Computed values

r2SCAN+rVV10 gives Ag2GaTeSe4 (P1) a CIELAB lightness L* of 67, a CIELAB a* (+ red, − green) of -4, a yellowness (b*) of 1 and a colour coordinate C* (CIELAB) of 4.

r2SCAN meta-GGA gives LaMg<sub>7</sub>Cu<sub>5</sub> (Imm2) a CIELAB lightness L* of 86, a CIELAB a* (+ red, − green) of -2, a yellowness (b*) of 6 and a colour coordinate C* (CIELAB) of 6.

r2SCAN+rVV10 gives InTiTe<sub>2</sub> (P-3m1) a CIELAB lightness L* of 68, a CIELAB a* (+ red, − green) of 3, a yellowness (b*) of -5 and a colour coordinate C* (CIELAB) of 6.

r2SCAN meta-GGA predicts that SrMgAu<sub>2</sub>Si (I-4m2) has a CIELAB lightness L* of 82, a CIELAB a* (+ red, − green) of 0.00, a yellowness (b*) of -1 and a colour coordinate C* (CIELAB) of 1.

r2SCAN meta-GGA predicts that Ta<sub>5</sub>Mo<sub>4</sub>Ir (P4/mmm) has a CIELAB lightness L* of 80, a CIELAB a* (+ red, − green) of 2, a yellowness (b*) of 4 and a colour coordinate C* (CIELAB) of 4.

r2SCAN meta-GGA predicts that W2SiP (P4mm) has a CIELAB lightness L* of 75, a CIELAB a* (+ red, − green) of -2, a yellowness (b*) of -2 and a colour coordinate C* (CIELAB) of 3.

r2SCAN+rVV10 gives La8Ir3AuTe4 (R-3m) a CIELAB lightness L* of 65, a CIELAB a* (+ red, − green) of -2, a yellowness (b*) of -10 and a colour coordinate C* (CIELAB) of 10.

r2SCAN meta-GGA predicts that Sr2MgIn3 (Cm) has a CIELAB lightness L* of 82, a CIELAB a* (+ red, − green) of 1, a yellowness (b*) of 0.00 and a colour coordinate C* (CIELAB) of 1.